SrAuBi (P6₃mc), neutral Au vacancy (V_Au), 24-atom supercell, referenced to the pure elements / HSE (remark: doubtful: it includes the strain energy of another functional's geometry) / formation energy E_f 0.40 eV